Simulation summary

r²SCAN gives the neutral Bi vacancy in Cu$_3$BiS$_4$ (space group #121) (32-atom host supercell) a density of states within about 0.4 eV of the Fermi level of 0.697 states/eV per atom.
HSE predicts that the (100) surface of Sr2BeP2 (space group Cmc21) (7.9 Å film) (remark: doubtful: it includes the strain energy of another functional's geometry) has a surface energy of 0.92 J/m2.
mBEEF predicts that the neutral Nb vacancy (14-fold site) in TiNb$_2$As (space group #1) (32-atom supercell, elemental reference states) (remark: doubtful: it includes the strain energy of another functional's geometry) has a defect formation energy of 3.13 eV.
r²SCAN predicts that a (100) thin film of MgRuGa (roughly 10 angstroms thick, using the ordered phase's crystallographic axes, outermost gallium atoms replaced by aluminum) has a density of states within about 0.2 eV of the Fermi level of 0.499 states/eV per atom.
GGA-PBEsol predicts that Zr-site Hf (next to 8 In and 4 Zr) in Zr$_4$AuIn$_3$ (space group #123) (substitution level 1/16) has a substitution energy of 0.33 eV.
GGA-PBEsol gives Ca substituting for Sr (3-fold site) in Sr5Pd2In (space group Fmmm) (1 in 20) a substitution energy of -0.04 eV.
MS-PBEl gives RbSr$_2$TaO$_5$ (space group #71) (remark: doubtful) a hole mass (harmonic mean over directions) of 2.820 m_e.
r²SCAN gives ordered PbS$_{0.25}$Te$_{0.25}$Se$_{0.5}$ (space group #11) an energy of mixing from Pb4SSe3 and Pb4STe3 in the R-3m structure of 8.330 meV/atom.
LDA gives K2Ni4Te3Se (space group Amm2) a density of states within about 0.4 eV of the Fermi level of 0.922 states/eV per atom.
HSE predicts that In-site Sn in ordered In$_{0.125}$Ga$_{0.25}$Al$_{0.625}$N (space group #156) (substitution level 1/4) has a theoretical widest gap near the Fermi level of 2.362 eV and a theoretical gap between filled and empty levels of 0.000 eV.
r²SCAN predicts that La-site Ca in LiLa$_2$FeO$_6$ (space group #148) (substitution level 1/8) (remark: not the ground state) has a theoretical widest gap near the Fermi level of 1.198 eV and a theoretical gap between filled and empty levels of 0.000 eV.
HSE predicts that a neutral B vacancy in H4CuBO4Cl (space group P4/n) (44-atom cell) has a theoretical widest gap near the Fermi level of 2.179 eV, a theoretical gap between filled and empty levels of 0.987 eV, a net spin moment of the cell of 3 μB and a largest spin moment on one atom of 0.783 μB.
HSEsol gives a neutral O vacancy (next to 2 Ge and 1 Si) in SiGeO4 (space group Cmmm) (24-atom cell) a theoretical widest gap near the Fermi level of 3.418 eV and a theoretical gap between filled and empty levels of 3.418 eV.
HSE predicts that SrGaBi (space group #62) has a density of states within about 0.4 eV of the Fermi level of 0.137 states/eV per atom.
r²SCAN predicts that the (110) surface of Cs2SrZn2Se4 (space group C2/m) (12.2 Å film) has a surface energy of 0.34 J/m2.
r²SCAN gives PtAg(10-11) surface (space group #166) (thickness t = 9.6 Å) a surface energy of 1.38 J/m2.
mBEEF gives LaNiAs$_2$(100) surface (space group #129) (thickness t = 9.9 Å) a theoretical band gap of 0.00 eV.
HSE gives the (110) surface of YAgSnTe3 (space group P21/m) (7.6 Å film) a surface energy of 0.27 J/m2.
HSE06+D3(BJ) predicts that Au₂N₄TeSe (space group P1) has a hole mass (harmonic mean over directions) of 1.406 m_e and an energy of mixing from AuN2Te and AuN2Se in the P-1 structure of 1.127 meV/atom.
HSE gives the (010) surface of Sc2ZrCoCu2Al3 (space group Amm2) (17.0 Å film) a work function of 3.32 eV.
GGA-PBEsol gives Ta$_2$Mo$_4$RuIr (space group #47) a volume of 15.6 Å³/atom.
LDA predicts that P-site Sb (8-fold site) in La$_2$ScRh$_4$P$_3$ (space group #115) (substitution level 1/12) (remark: doubtful: it includes the strain energy of another functional's geometry) has a substitution energy of 0.64 eV.
SevenNet-0 (machine-learned potential) gives the neutral La vacancy in La$_2$Zn$_7$Ga (space group #115) (30-atom supercell, elemental reference states) a defect formation energy of 2.94 eV.
HSE12s gives La$_4$Ir$_2$Rh(110) surface (space group #12) (thickness t = 12.2 Å) a density of states within about 0.2 eV of the Fermi level of 0.606 states/eV per atom.